Calculated properties

PET-OMat-S (machine-learned potential) predicts that MnZnF4 (P1, no. 1) (remark: not the ground state) has an energy relative to the Pnc2 ordering of 0.387 meV/atom.